Calculated properties

| crystal | space group | case | method | remark | result |
|---|---|---|---|---|---|
| In₃As₂P | Imm2 | - | r2SCAN+rVV10 | - | density 5.34 g/cc; E_hull (compound itself excluded from the hull) 2 meV/atom; cohesive energy of the solid 3.29 eV per atom |
| Al₅Ni₄Mn₇ | P4mm | - | r²SCAN | - | fully quasi-harmonic mean linear thermal expansivity at T = 300 K computed with r2SCAN 20.3 ×10⁻⁶ K⁻¹; fraction of the positive contribution to thermal expansion canceled by modes with negative Grüneisen parameters at 300 K (r2SCAN) 0.00 %; mean linear CTE mismatch with 21 × 10⁻⁶/K at 300 K (r2SCAN) 3.4 ×10⁻⁶ K⁻¹ |
| HgPtMg₂ | Fm3̄m | - | phonons alone in r2SCAN, at 300 K | - | electron mean free path λ at 300 K (r2SCAN) 11.3 nm |
| Sm₂SbSi₆N₁₁ | P4bm | - | r²SCAN | 4f levels left out | calculated direct band gap 2.80 eV |
| Bi₂NaSbO₆ | Pa3̄ | - | r2SCAN+U | - | calculated E_gap 3.89 eV |
| RhPO₄ | Imma | - | r²SCAN | - | total magnetic moment per atom 0.00 μB per atom |
| Na3Ni2Al3Si14 | R-3m | - | HSE | - | calculated E_gap 0.00 eV |
| MgMnB₂O₆ | R3̄ | - | r2SCAN+U | - | maximum local magnetic moment 2.66 μ_B; magnetization 0.00 T; energy change from FM to the most stable non-FM ordering -1 meV per magnetic atom |
| MgCs₂H₂F₂ | I4/mmm | - | HSE | - | ΔE_f -1.69 eV per atom |
| HgScHo | Pnma | (112) slab | GGA-PBEsol | - | electron work function 3.59 eV |
| Sr2W2O7 | C2/c | - | r2SCAN+U | - | maximum local magnetic moment 0.49 μ_B; magnetization 0.16 T; energy change from FM to the most stable non-FM ordering 4 meV per magnetic atom |
| Mn₇Co₃O₁₁ | P2₁ | - | r2SCAN+U | the magnetic order is undecided | maximum local magnetic moment 4.03 μ_B; magnetization 0.14 T; energy change from FM to the most stable non-FM ordering -101 meV per magnetic atom |
| Sn₂₀Au₃Ba₄ | R3m | - | r²SCAN | - | total magnetic moment per atom 0.00 μB per atom |
| MoSc₃N₄ | P2/c | - | r²SCAN | - | volume per atom 10.9 Å^3/atom |
| WCu₂S₄ | P4̄2c | - | r2SCAN+rVV10 | - | ΔE_f -0.51 eV per atom |
| ottemannite Sn₂S₃ | Pnma | - | r2SCAN+rVV10 | - | total magnetic moment per atom 0.00 μB per atom |